Simulation summary

Formula, System, Theory, Remark, Result
amorphous ternary oxide containing indium and gallium in a mole ratio of 3 to 1, "O atom (bonded to 4 In; 3.13 Å from the defect) at an O vacancy (charge +2; the missing O was bonded to 3 In and 1 Ga; nearest metals In at 2.1 Å, Ga at 2.4 Å, In at 2.5 Å, In at 2.7 Å and Ga at 3.3 Å)", r²SCAN, such values missed their lab check; a learned potential made the glass, ¹⁷O quadrupole coupling constant (C_Q) -2.97 MHz; electric-field-gradient (EFG) asymmetry η 0.47
a-InGaZnO (In:Ga:Zn = 3:1:1), "O atom (bonded to 2 In, 1 Ga and 1 Zn at 1.94 to 2.27 Å), no defects, quench #7", r²SCAN, "such values missed their lab check; a learned potential made the glass; the sign means little, as η is near 1", ¹⁷O quadrupole coupling constant (C_Q) 2.00 MHz; electric-field-gradient (EFG) asymmetry η 0.91
amorphous In-Ga-Zn oxide (In:Ga:Zn = 5:1:6), "O atom (bonded to 2 In and 2 Zn; 2.98 Å from the defect) at an O vacancy holding two H (charge +2; as one H on metal and a hydroxyl; the missing O was bonded to 4 Zn; nearest metals Zn at 1.9 Å, Zn at 1.9 Å, Zn at 2.0 Å, Zn at 2.0 Å and Ga at 3.6 Å)", LAK on r2SCAN geometries, such values missed their lab check; a learned potential made the glass, ¹⁷O quadrupole coupling constant (C_Q) -1.67 MHz
amorphous In-Ga-Zn oxide (In:Ga:Zn = 2:1:3), "O atom (neighbours Zn at 2.04 Å (which has 5 O), In at 2.07 Å (4 O), In at 2.12 Å (5 O), Zn at 2.14 Å (5 O); 2.73 Å from the defect) at an O vacancy (charge 0; the missing O was bonded to 2 In and 1 Zn; nearest metals In at 1.7 Å, In at 2.2 Å, Zn at 2.4 Å, In at 3.0 Å and In at 3.1 Å)", LAK on r2SCAN geometries, "such values missed their lab check; a learned potential made the glass; the sign means little, as η is near 1", ¹⁷O quadrupole coupling constant (C_Q) -3.31 MHz; electric-field-gradient (EFG) asymmetry η 0.99
amorphous In-Ga-Zn oxide (In:Ga:Zn = 1:4:1), "O atom (bonded to 2 Ga; 3.53 Å from the defect) at interstitial H (charge -1; as a hydroxyl; nearest metals Ga at 2.4 Å, In at 2.7 Å, Ga at 3.0 Å, Ga at 3.3 Å and Ga at 3.4 Å)", LAK on r2SCAN geometries, "such values missed their lab check; a learned potential made the glass; metals trap two of the electrons, and in HSE06 such forms are almost never as stable as charge +1; includes a lasting rearrangement of the glass", ¹⁷O quadrupole coupling constant (C_Q) -4.95 MHz
a-InGaZnO (In:Ga:Zn = 2:3:1), "O atom (bonded to 2 In and 1 Ga; 3.13 Å from the defect) at an O vacancy (charge 0; the missing O was bonded to 1 In and 2 Ga; nearest metals Ga at 1.6 Å, In at 1.7 Å, Ga at 2.8 Å, Ga at 3.2 Å and Ga at 3.6 Å)", r²SCAN, such values missed their lab check; a learned potential made the glass; includes a lasting rearrangement of the glass, ¹⁷O quadrupole coupling constant (C_Q) 5.53 MHz; electric-field-gradient (EFG) asymmetry η 0.29
amorphous Ga-Zn oxide (Ga:Zn = 2:1), "O atom (neighbours Ga at 1.86 Å (which has 4 O), Ga at 1.88 Å (4 O), Zn at 1.95 Å (4 O); 2.94 Å from the defect) at an O vacancy (charge +2; the missing O was bonded to 2 Ga and 1 Zn; nearest metals Ga at 2.3 Å, Ga at 2.5 Å, Ga at 2.6 Å, Zn at 3.1 Å and Ga at 3.4 Å)", LAK on r2SCAN geometries, such values missed their lab check; a learned potential made the glass, ¹⁷O quadrupole coupling constant (C_Q) 5.14 MHz; electric-field-gradient (EFG) asymmetry η 0.38
amorphous ternary oxide containing indium and gallium in a mole ratio of 1 to 5, "O atom (bonded to 3 Ga; 2.73 Å from the defect) at an O vacancy holding one H (charge -1; as H on metal; the missing O was bonded to 3 Ga; nearest metals Ga at 1.4 Å, Ga at 1.9 Å, Ga at 2.0 Å, Ga at 3.2 Å and Ga at 3.5 Å)", r²SCAN, "such values missed their lab check; a learned potential made the glass; metals trap two of the electrons, and in HSE06 such forms are almost never as stable as charge +1", ¹⁷O quadrupole coupling constant (C_Q) 5.26 MHz; electric-field-gradient (EFG) asymmetry η 0.25
amorphous ternary oxide containing indium and zinc in a mole ratio of 2 to 1, "O atom (bonded to 2 In and 1 Zn; 3.63 Å from the defect) at interstitial H (charge -1; as a hydroxyl; nearest metals Zn at 2.5 Å, Zn at 2.7 Å, In at 2.7 Å, In at 3.0 Å and In at 3.0 Å)", HSE06 on r2SCAN geometries, "such values missed their lab check; a learned potential made the glass; the structure isn't a minimum in HSE06; it may ionize in a larger cell; metals trap two of the electrons, and in HSE06 such forms are almost never as stable as charge +1; includes a lasting rearrangement of the glass", ¹⁷O quadrupole coupling constant (C_Q) 5.10 MHz
amorphous ternary oxide containing indium and zinc in a mole ratio of 1 to 1, "O atom (neighbours Zn at 1.85 Å (which has 3 O), Zn at 2.01 Å (4 O), Zn at 2.07 Å (4 O), In at 2.09 Å (5 O); 3.67 Å from the defect) at an O vacancy (charge +2; the missing O was bonded to 1 In and 2 Zn; nearest metals Zn at 2.0 Å, In at 2.1 Å, Zn at 2.4 Å, Zn at 3.4 Å and Zn at 3.4 Å)", r²SCAN, "such values missed their lab check; a learned potential made the glass; includes a lasting rearrangement of the glass; the sign means little, as η is near 1", ¹⁷O quadrupole coupling constant (C_Q) 2.82 MHz; electric-field-gradient (EFG) asymmetry η 1
amorphous In-Ga oxide (In:Ga = 1:1), "O atom (bonded to 3 In and 1 Ga at 1.99 to 2.26 Å) (the higher in coupling of 2 such), defect-free, quenched sample 6", r²SCAN, such values missed their lab check; a learned potential made the glass, ¹⁷O quadrupole coupling constant (C_Q) 1.44 MHz; electric-field-gradient (EFG) asymmetry η 0.36
amorphous ternary oxide containing indium and zinc in a mole ratio of 1 to 5, "O atom (bonded to 4 Zn at 1.86 to 1.97 Å), no defects, quench #6", r²SCAN, such values missed their lab check; a learned potential made the glass, ¹⁷O quadrupole coupling constant (C_Q) -1.98 MHz; electric-field-gradient (EFG) asymmetry η 0.49
a-InGaZnO (In:Ga:Zn = 4:2:3), "O atom (bonded to 3 In and 1 Zn; 3.70 Å from the defect) at an O vacancy with one H 2.7 Å away (charge -1; as H on metal; the missing O was bonded to 1 In, 1 Ga and 1 Zn; the metals nearest to the vacant site are Zn at 1.8 Å, In at 1.8 Å, In at 2.8 Å, In at 2.9 Å and Ga at 3.1 Å)", HSE06 on r2SCAN geometries, "such values missed their lab check; a learned potential made the glass; metals trap two of the electrons, and in HSE06 such forms are almost never as stable as charge +1", ¹⁷O quadrupole coupling constant (C_Q) 2.24 MHz
Ga2O3 in the amorphous state, "O atom (bonded to 2 Ga; to 3 Ga without the defect; 1.47 Å from the defect) at interstitial H (charge -1; as a hydroxyl; nearest metals Ga at 2.4 Å, Ga at 2.5 Å, Ga at 2.6 Å, Ga at 2.6 Å and Ga at 2.9 Å)", HSE06 on r2SCAN geometries, such values missed their lab check; a learned potential made the glass; metals trap two of the electrons; includes a lasting rearrangement of the glass, ¹⁷O quadrupole coupling constant (C_Q) -6.14 MHz
a-InGaZnO (In:Ga:Zn = 1:1:4), "O atom (neighbours Zn at 1.96 Å (which has 4 O), Zn at 1.99 Å (3 O), In at 2.11 Å (5 O), In at 2.46 Å (6 O); 3.05 Å from the defect) at interstitial H (charge -1; as H on metal; nearest metals Zn at 1.6 Å, Zn at 1.7 Å, Ga at 3.0 Å, Ga at 3.1 Å and Zn at 3.6 Å)", r²SCAN, such values missed their lab check; a learned potential made the glass; usually not the lowest form at this charge, ¹⁷O quadrupole coupling constant (C_Q) 1.82 MHz; electric-field-gradient (EFG) asymmetry η 0.64
amorphous ternary oxide containing gallium and zinc in a mole ratio of 1 to 1, "O atom (bonded to 1 Ga and 2 Zn; 3.66 Å from the defect) at an O vacancy (charge 0; the missing O was bonded to 3 Ga; nearest metals Ga at 1.5 Å, Ga at 1.9 Å, Ga at 2.1 Å, Zn at 3.2 Å and Zn at 3.6 Å)", r²SCAN, such values missed their lab check; a learned potential made the glass; includes a lasting rearrangement of the glass, ¹⁷O quadrupole coupling constant (C_Q) 4.75 MHz; electric-field-gradient (EFG) asymmetry η 0.47